Calculated properties

pristine GaN(101̄0), F atom (bonded to 2 Ga of the surface) of reacted NF3 (split into N2 (with N from the slab, on Ga) and 3 × F (on Ga)), adsorption density 1.01 nm⁻² by r²SCAN+rVV10 (remark: other products may be lower) => smallest r(F–Ga) to a substrate atom 1.93 angstrom, maximum bond length r_max(F–Ga_surf) 1.94 angstrom, height above the topmost non-hydrogen atom of the adsorbate-free surface -0.2 angstrom
surface-hydroxylated m-HfO₂(1̄11) (2.3 OH_t and 2.3 OH_br per nm²), Si atom (bonded to 3 I, and to O of the surface) of intact adsorbed SiI4, adsorption density 0.76 nm⁻² by r²SCAN+rVV10 (remark: partly dissociated, with a bond stretched by over 18%; at best metastable, as a reacted form is lower) => smallest bonded Si–I distance 2.45 angstrom, length of the longest silicon–iodine bond 2.61 angstrom, bond length between adsorbate Si and surface O 1.69 angstrom, height above the topmost non-hydrogen atom of the adsorbate-free surface 1.7 angstrom
breaking of the Si-Ge bond in a cluster model of SiGe, Si(OH)₂F-GeH₃, on reaction with HF₂⁻ in the aqueous phase, extra explicit waters: 3, etchant: 1 M, mechanism: associative by r²SCAN-D4/SMD//B3LYP-D4 (remark: this method missed its lab check) => Gibbs free energy of the product complex relative to the separated reactants at 25 °C -107.5 kJ/mol
a-In–Ga–Zn–O with cation ratio In:Ga:Zn = 5:1:3, O atom (bonded to 2 Ga and 1 Zn; 3.56 Å from the defect) at an O vacancy (charge 0; the missing O was bonded to 2 In, 1 Ga and 1 Zn; nearest metals In at 1.7 Å, In at 1.9 Å, Zn at 2.6 Å, Ga at 3.2 Å and Ga at 3.3 Å) by r2SCAN (remark: such values missed their lab check; a learned potential made the glass) => electric quadrupole coupling constant C_Q of the O-17 nucleus -4.47 MHz, η_Q 0.70
N vacancy with 2 F atoms added near the interface between SiO₂ and GaN(11̄00), at a depth of 0.5 Å in the GaN from interface 1 by HSE06 (remark: one site in one model; its depth differs with its charge; this method missed its lab check) => ε(+1/-1) − E_VBM, GaN 2.90 eV
zinc-blende CdTe (F-43m), interstitial P by DD-RSH-CAM (remark: a lower state may be missing; a charge may not be stable; this method missed its lab check on levels) => E_ZPL (hole capture, initial charge 0) 1.11 eV, Franck–Condon shift for hole capture at charge 0 0.89 eV
zinc blende BN, native B interstitial (Bᵢ), overall spin moment 0 μB when the defect charge is +1, 1 μB when it is 0, metastable arrangement when it is +1 by DD-r²SCAN (remark: the carrier changes its orbital on the way; one vibration describes it poorly; from an extrapolated curve; such barriers missed their lab check, and real ones can be far lower) => classical barrier for hole capture at charge state 0 (configuration-coordinate diagram) 1.28 eV
bare cubic TaN(100), distorted, surface Ta atom (bonded to 5 N, and to S of the adsorbate; 0.7 Å below the adsorbate-free surface's top heavy atom) beside intact adsorbed H2S, coverage 0.65 per nm² by r²SCAN ΔSCF on r²SCAN+rVV10 geometries (remark: its lab check passed, but had no case like this; the thin slab distorts; the surface is metastable, as it has a lower form; the slab is probably too thin, so it may be 0.4 eV off; at best metastable, as a reacted form is lower) => Ta 4f7/2 binding energy shift relative to the substrate peak -0.14 eV, initial-state component of the Ta 4f7/2 binding energy shift with respect to the substrate line -0.25 eV, final-state relaxation term in BE(Ta 4f7/2) − BE(substrate Ta 4f7/2) 0.11 eV